According to r²SCAN+rVV10, the ligand transfer F* + HI → I* + HF, which hands I to a top Hf atom (originally bonded to 6 F) on amorphous HfF4 (surface unit cell of 1.39 nm²) (remark: one site of one small amorphous model) has a I-Hf distance at the transition state (a bond that the reaction forms) of 3.01 Å, a H-F distance at the transition state (a bond that the reaction forms) of 1.40 Å, a H-I distance at the transition state (a bond that the reaction breaks) of 1.74 Å, a F-Hf distance at the transition state (a bond that the reaction breaks) of 2.01 Å and a lower bound on the transition state's imaginary frequency of 419 cm-1.